First-principles data

Crystal; Symmetry; Case; Functional; Result
monoclinic AsNbPTa; Cm; +0.75% [010] uniaxial strain; PBEsol; "largest Ta–ligand distance in the first coordination shell 2.622 Å; average strain perpendicular to the loading direction -0.252 %"
orthorhombic intermetallic TaW4Nb3; Cmmm; -; r2SCAN; largest Ta–ligand distance in the first coordination shell 3.314 Å
orthorhombic tantalum niobium nitride TaNb5N6; Imm2; -1% [001] uniaxial strain; r2SCAN; "largest Ta–ligand distance in the first coordination shell 2.223 Å; average strain perpendicular to the loading direction 0.216 %"
orthorhombic tantalum pentoxide; Cmmm; -; PBE; largest Ta–ligand distance in the first coordination shell 2.227 Å
monoclinic tantalum niobium carbide Ta3Nb2C5; C2/m; (001) in-plane biaxial strain of +1%; PBEsol; "largest Ta–ligand distance in the first coordination shell 2.239 Å; ε_⊥ (normal to the (001) plane) -0.526 %"
monoclinic lanthanum scandium tantalum oxide LaScTa2O8; Cm; (001) in-plane biaxial strain of +0.75%; PBEsol; "largest Ta–ligand distance in the first coordination shell 2.156 Å; ε_⊥ (normal to the (001) plane) -0.427 %"
monoclinic As2Nb3P2Ta; Cm; (001) in-plane biaxial strain of -1%; r2SCAN; "largest Ta–ligand distance in the first coordination shell 2.599 Å; ε_⊥ (normal to the (001) plane) 0.861 %"
monoclinic gallium tantalum selenide GaTaSe4; P2/m; +1.5% [001] uniaxial strain; PBE+D3(BJ); "largest Ta–ligand distance in the first coordination shell 2.610 Å; average strain perpendicular to the loading direction -0.378 %"